DFT results

- monoclinic zirconium oxide (No. 14), (Ga_Zr + Ta_Zr) complex, charge +1, spin 1/2, about C1 symmetry, nucleus: O with 3 Zr at 2.04 to 2.18 Å, 2.93 Å from the atom with the most spin: r2SCAN on HSE06 geometries (remark: a lower, rearranged state exists; in a test radical the isotropic part was over 25% off the all-electron value) isotropic ¹⁷O hyperfine coupling a -5.47 MHz, axial ¹⁷O hyperfine coupling b (A∥ = a + 2b) -5.70 MHz
- magnesia (MgO) (No. 225), (B_Mg + V_Mg) complex, charge 0, spin 1/2, about Cs symmetry, nucleus: O with 5 Mg at 2.02 to 2.07 Å, 3.06 Å from the atom with the most spin, mean of 2 alike: PBEsol on HSE06 geometries (remark: HSE06, which gave the structure, may spread the hole too far) isotropic ¹⁷O hyperfine coupling a -2.91 MHz, axial ¹⁷O hyperfine coupling b (A∥ = a + 2b) -10.3 MHz, quadrupole coupling eQVzz/h of ¹⁷O 1.02 MHz, net spin on the atom (in its Voronoi cell) 0.068 electrons
- bixbyite indium sesquioxide, Ir_In defect, charge +1, spin 1/2, on the In site with 6 O at a mean 2.18 Å, about Ci symmetry, nucleus: O with 4 In at 2.11 to 2.24 Å, 4.07 Å from the atom with the most spin, mean of 2 alike: hybrid DFT (HSE06) isotropic ¹⁷O hyperfine coupling a -4.51 MHz, axial ¹⁷O hyperfine coupling b (A∥ = a + 2b) -1.85 MHz, quadrupole coupling eQVzz/h of ¹⁷O -1.62 MHz, field-gradient asymmetry η 0.80, net spin on the atom (in its Voronoi cell) 0.010 electrons, net s spin on the atom (in its PAW sphere) 0.001 electrons
- monoclinic hafnium dioxide (No. 14), (S_O + Ta_Hf) complex, charge -1, spin 1, on the O site with 3 Hf at a mean 2.08 Å, about C1 symmetry, nucleus: O with 3 Hf at 2.13 to 2.18 Å and 1 Ta at 2.19 Å, 2.19 Å from the atom with the most spin: hybrid DFT (HSE06) isotropic ¹⁷O hyperfine coupling a -0.13 MHz, axial ¹⁷O hyperfine coupling b (A∥ = a + 2b) 2.39 MHz, quadrupole coupling eQVzz/h of ¹⁷O 0.64 MHz, field-gradient asymmetry η 0.41, net spin on the atom (in its Voronoi cell) 0.081 electrons, net p spin on the atom (in its PAW sphere) 0.019 electrons
- ordered Hf₀.₅Zr₀.₅O₂ (No. 7), (Al_Hf + W_Hf) complex, polar orthorhombic phase, Hf and Zr in alternate (001) planes, charge 0, spin 1/2, about C1 symmetry, nucleus: O with 1 W at 1.94 Å, 1 Zr at 2.21 Å and 1 Hf at 2.24 Å, 1.94 Å from the atom with the most spin: PBEsol on HSE06 geometries isotropic ¹⁷O hyperfine coupling a 2.15 MHz, axial ¹⁷O hyperfine coupling b (A∥ = a + 2b) -8.65 MHz, quadrupole coupling eQVzz/h of ¹⁷O 3.32 MHz, net spin on the atom (in its Voronoi cell) 0.067 electrons
- HfSiO4 (I41/amd), N on O's site next to N on O's site, charge +1, spin 1/2, about C1 symmetry, nucleus: O with 1 Si at 1.61 Å and 2 Hf at 2.13 to 2.30 Å, 2.83 Å from the atom with the most spin: DD-PBE0 on HSE06 geometries (remark: a lower, rearranged state exists) isotropic ¹⁷O hyperfine coupling a -3.25 MHz, axial ¹⁷O hyperfine coupling b (A∥ = a + 2b) -2.66 MHz, net spin on the atom (in its Voronoi cell) 0.014 electrons
- wurtzite zinc(II) oxide (No. 186), Ir_Zn defect, charge 0, spin 3/2, about C3v symmetry, nucleus: O with 3 Zn at 1.96 to 1.97 Å and 1 Ir at 2.13 Å, 2.13 Å from the atom with the most spin: DD-PBE0 on HSE06 geometries isotropic ¹⁷O hyperfine coupling a -17.0 MHz, axial ¹⁷O hyperfine coupling b (A∥ = a + 2b) -2.94 MHz, quadrupole coupling eQVzz/h of ¹⁷O -1.53 MHz, net spin on the atom (in its Voronoi cell) 0.140 electrons
- hexagonal La2O3 (P-3m1), Cr on La's site, charge -2, spin 5/2, about C1 symmetry, nucleus: O with 4 La at 2.33 to 2.65 Å, 2.89 Å from the atom with the most spin: r2SCAN on HSE06 geometries (remark: this charge is never the stable one; the ground state is unsure; in a test radical the isotropic part was over 25% off the all-electron value) isotropic ¹⁷O hyperfine coupling a -5.04 MHz, axial ¹⁷O hyperfine coupling b (A∥ = a + 2b) -1.22 MHz